Simulation summary

When HfTiTaPd in P4mm is calculated with DFT (PBEsol) (remark: doubtful), the bare c-axis plasma frequency ωp,c is 3.879 eV and the c-axis resistivity–mean free path product is 14.35 10⁻¹⁶ Ω m².

When Y3Sb2Te in P-3m1, #164 is calculated with hybrid DFT (HSE06), the computed electronic band gap is 0.0 eV.

When Mg3Sb2O8 in R-3m, #166 is calculated with DFT (PBEsol) (remark: without LO-TO splitting), the highest-frequency Γ mode without LO–TO splitting is 741 1/cm.

We ran hybrid DFT (HSE06) on AgCuAl in Ama2 and found that its N(E) within ~0.2 eV of EF is 0.234 states/eV per atom.

When Na2ThCl6 in P-31m is calculated with r²SCAN+D3(BJ)-ATM, the cell volume per atom is 29 Å³/atom.

When LiSnAs in P3m1 is calculated with DFT (LDA), the computed electronic band gap is 0.0 eV.

When rhombohedral PrNiO3 is calculated with optB88-vdW+U+SOC, the computed electronic band gap is 0.0 eV.

When In3Al3Sb2As4 in P3m1 is calculated with DFT (r2SCAN) (remark: without LO-TO splitting), the highest-frequency Γ mode without LO–TO splitting is 368 1/cm.

We ran DFT (PBEsol) on Ba2CaTe3 in P-3m1, #164 and found that its K0 is 35 GPa.

We ran DFT (r2SCAN) on MgZn4STe4 in I-4, #82 (remark: without LO-TO splitting) and found that its highest-frequency Γ mode without LO–TO splitting is 278 1/cm.

When Y4N3 in I4/mmm is calculated with DFT (r2SCAN), the bulk resistivity at room temperature is 34 μΩ cm.

We ran DFT (LDA) on HfZr3Se6Te2 in P3m1 (+0.75% biaxial strain in the (0001) plane) and found that its N(E) within ~0.4 eV of EF is 0.242 states/eV per atom.